Calculated properties

formula & space group & system & method & result \\
\hline
Al$_{3}$NPAs & Imm2 & - & r2SCAN & G$_{VRH}$ 59.79 GPa; aggregate Young's modulus Y (VRH) 151.3 GPa; ν (Hill average) 0.265; empirically estimated Vickers hardness 9.028 GPa; longitudinal sound speed in the polycrystalline material 7.579 km/s \\
Al3P2As & Imm2 & +0.5% biaxial strain in the (100) plane & PBEsol & calculated lowest direct bandgap 1.421 eV \\
MgZn3Te4 & P3m1 & - & BLYP & wavenumber of the lowest-lying optical phonon at the Brillouin zone centre (negative if imaginary) 25.26 cm^-1 \\
ordered GaP$_{0.4}$As$_{0.4}$Sb$_{0.2}$ & R3m & ε$_{biax}$ = +0.5% in the (10$\bar{1}$0) plane & PBEsol0+SOC & V/N 22.5 Å3/atom \\
CaZrP & P4/nmm & - & PET-MAD-S 1.6 (machine-learned potential) & formation energy per atom -1.08 eV per atom \\
Bi$_{4}$Se$_{3}$O$_{4}$ & Amm2 & under biaxial strain of -3.6% in the (010) plane, other dimensions fixed & PBEsol & wavenumber of the lowest-lying optical phonon at the Brillouin zone centre (negative if imaginary) 29.19 cm^-1 \\
Na3Ag2AuF6 & C2/m & - & r2SCAN & V/N 14.9 Å3/atom \\
BiSO & I4/mmm & - & SevenNet-0 (machine-learned potential) & elastic stiffness c44 9.54 GPa; ν (Hill average) 0.390 \\
wurtzite GeC & P63mc & - & r2SCAN & G$_{VRH}$ 161.7 GPa; aggregate Young's modulus Y (VRH) 376.9 GPa; maximum phonon frequency at Γ (simulation cell) 767.2 cm^-1; alloy formation energy referenced to the P63/mmc phases of germanium and carbon 294.3 meV per atom; ν (Hill average) 0.165; longitudinal sound speed in the polycrystalline material 8.273 km/s \\
ScInSb2Te6 & R3m & - & r2SCAN+rVV10 & mass per unit volume 6.095 g/cm³; mean nearest-neighbor separation 2.959 Å; cell length a 4.232 Å; unit-cell parameter c 61.61 Å; mean distance between the indium site and the 6 closest atoms 3.027 Å \\
Au$_{2}$CdGeSe$_{2}$S$_{2}$ & P1 & - & MACE-MPA-0 (machine-learned potential) & V/N 26.5 Å3/atom \\
BiRhBr$_{6}$ & C2 & - & LDA & V/N 27.5 Å3/atom \\